Formula  System  Functional  Remark  IAO-derived net atomic charge q(N) in the ground state [e]
Si3N4 on the polar faces of Al0.25Ga0.75N  N atom (bonded to 2 Si at 1.70 to 1.73 Å and 1 Ga at 1.86 Å; 2.9 Å from the defect's centre; 1.1 Å into the amorphous Si3N4 from the interface at the metal face (0001) of Al0.25Ga0.75N) at an N dangling bond (backed by two Si and one Al) with Se in place of the N (charge 0; 1.4 Å into the amorphous Si3N4 from the interface at the metal face (0001) of Al0.25Ga0.75N) in a stack  HSE06 hybrid DFT  one small model of the interface  -1.07